{"compound": "rock-salt BaTe", "space_group": "Fm-3m, No. 225", "system": "(110) surface, film thickness 14.7 Å", "method": "PBE", "specific surface energy [J/m²]": 0.6}
{"compound": "Mg2CdHg2S5", "space_group": "I-4m2, No. 119", "system": "(100) surface, film thickness 8.2 Å", "method": "SevenNet-l3i5+D3(BJ) (machine-learned potential)", "remark": "doubtful: the cells may differ in a second way, such as a distortion that only some of them made, so their differences needn't come from the stated change", "specific surface energy [J/m²]": 0.5}
{"compound": "Ge3C", "space_group": "P-6m2, No. 187", "system": "(11-20) surface, film thickness 7.2 Å", "method": "PET-OMat-S (machine-learned potential)", "specific surface energy [J/m²]": 0.0}
{"compound": "rock-salt YAs", "space_group": "Fm-3m", "system": "(001) surface, 11.5 Å film", "method": "r²SCAN", "specific surface energy [J/m²]": 0.7}
{"compound": "TaNbN", "space_group": "P4/nmm, No. 129", "system": "(100) surface, film thickness 7.9 Å", "method": "PET-MAD-S 1.6 (machine-learned potential)", "specific surface energy [J/m²]": 2.9}
{"compound": "IrPdGe2", "space_group": "Pmc21, No. 26", "system": "(010) surface, film thickness 6.2 Å", "method": "r²SCAN", "specific surface energy [J/m²]": 1.6}
{"compound": "Mg3ZnO4", "space_group": "P4/mmm, No. 123", "system": "(110) surface, film thickness 6.4 Å", "method": "PBE", "specific surface energy [J/m²]": 0.8}
{"compound": "PtPdTe4", "space_group": "P21/c, No. 14", "system": "(010) surface, film thickness 9.9 Å", "method": "WC", "remark": "doubtful: it includes the strain energy of another functional's geometry", "specific surface energy [J/m²]": 0.4}
{"compound": "PdNi5", "space_group": "C2/m, No. 12", "system": "(100) surface, film thickness 7.5 Å", "method": "MEAM (force field)", "specific surface energy [J/m²]": 1.9}
{"compound": "In2PAs", "space_group": "I-42d, No. 122", "system": "(110) surface, film thickness 8.4 Å", "method": "MACE-MPA-0 (machine-learned potential)", "specific surface energy [J/m²]": 0.5}
{"compound": "CoCuSi2", "space_group": "Pmc21, No. 26", "system": "(010) surface, film thickness 16.9 Å", "method": "PBEsol", "specific surface energy [J/m²]": 1.9}
{"compound": "rock-salt AgCl", "system": "(001) surface, film thickness 5.6 Å", "method": "PET-MAD-S 1.6+D3(BJ) (machine-learned potential)", "specific surface energy [J/m²]": 0.3}
{"compound": "rock-salt HfC", "system": "(110) surface, film thickness 6.6 Å", "method": "PBE", "specific surface energy [J/m²]": 3.4, "experiment": "HfC (phase not stated): mean surface energy = 1.825 J/m² (1773 K, multiphase equilibrium)"}
{"compound": "rutile TiO2", "space_group": "P42/mnm", "system": "(001) surface, 4.4 Å film", "method": "LDA", "remark": "doubtful: it includes the strain energy of another functional's geometry", "specific surface energy [J/m²]": 2.4, "experiment": "TiO2 (rutile, P42/mnm): mean surface energy = 2.2 J/m² (calorimetry)"}
{"compound": "MoPt2-type VPt2", "system": "(110) surface, film thickness 8.9 Å", "method": "MEAM (force field)", "specific surface energy [J/m²]": 2.3}
{"compound": "InN", "space_group": "F-43m, No. 216", "system": "(110) surface, film thickness 8.8 Å", "method": "r²SCAN", "specific surface energy [J/m²]": 1.5}
{"compound": "SrGa4", "space_group": "I4/mmm, No. 139", "system": "(100) surface, film thickness 8.8 Å", "method": "PBE", "remark": "doubtful: it includes the strain energy of another functional's geometry", "specific surface energy [J/m²]": 0.6}
{"compound": "L12 Ni3Fe", "system": "(111) surface, film thickness 6.0 Å", "method": "SevenNet-l3i5 (machine-learned potential)", "specific surface energy [J/m²]": 2.1}
{"compound": "NaCl-type YBi", "system": "(110) surface, film thickness 13.2 Å", "method": "LDA", "remark": "doubtful: it includes the strain energy of another functional's geometry", "specific surface energy [J/m²]": 1.1}
{"compound": "L21 MnNi2Sb", "system": "(110) surface, film thickness 6.3 Å", "method": "r2SCAN+rVV10", "remark": "doubtful: it includes the strain energy of another functional's geometry", "specific surface energy [J/m²]": 1.3}
{"compound": "AuCu2", "space_group": "P-3m1, No. 164", "system": "(11-20) surface, film thickness 4.1 Å", "method": "PET-OMat-S (machine-learned potential)", "specific surface energy [J/m²]": 1.3}
{"compound": "WC-type NbN", "system": "(11-20) surface, film thickness 8.9 Å", "method": "PET-OMat-S (machine-learned potential)", "specific surface energy [J/m²]": 2.7}
{"compound": "Ti3AgS3", "space_group": "P63/mmc", "system": "(0001) surface, 11.2 Å film", "method": "LDA", "specific surface energy [J/m²]": 0.9}
{"compound": "Au3AgIn", "space_group": "P3m1, No. 156", "system": "(11-20) surface, film thickness 4.6 Å", "method": "r²SCAN", "remark": "doubtful: it includes the strain energy of another functional's geometry", "specific surface energy [J/m²]": 0.8}
{"compound": "rock-salt MgSe", "system": "(001) surface, film thickness 8.2 Å", "method": "r²SCAN", "specific surface energy [J/m²]": 0.4}
{"compound": "ZrSiS", "space_group": "P4/nmm, No. 129", "system": "(100) surface, film thickness 8.8 Å", "method": "PBE", "remark": "doubtful: it includes the strain energy of another functional's geometry", "specific surface energy [J/m²]": 1.6}
{"compound": "SnS2", "space_group": "I-42d", "system": "(110) surface, 13.0 Å film", "method": "PBE", "specific surface energy [J/m²]": 0.5}
{"compound": "TiCrO4", "space_group": "Cmmm, No. 65", "system": "(100) surface, film thickness 9.6 Å", "method": "optB88-vdW", "remark": "doubtful: it includes the strain energy of another functional's geometry", "specific surface energy [J/m²]": 1.2}
{"compound": "Li5TlIn", "space_group": "R3m, No. 160", "system": "(11-20) surface, film thickness 4.6 Å", "method": "r²SCAN", "remark": "doubtful: it includes the strain energy of another functional's geometry", "specific surface energy [J/m²]": 0.7}
{"compound": "SnGeO4", "space_group": "Cmmm, No. 65", "system": "(100) surface, film thickness 9.7 Å", "method": "PBEsol", "specific surface energy [J/m²]": 1.2}
{"compound": "InGaBi2", "space_group": "P42/nmc", "system": "(001) surface, 4.9 Å film", "method": "PW91", "remark": "doubtful: it includes the strain energy of another functional's geometry", "specific surface energy [J/m²]": 0.2}
{"compound": "TaVO5", "space_group": "P21/m, No. 11", "system": "(010) surface, film thickness 5.6 Å", "method": "PET-OMAD-S (machine-learned potential)", "remark": "doubtful: the cells may differ in a second way, such as a distortion that only some of them made, so their differences needn't come from the stated change", "specific surface energy [J/m²]": 0.6}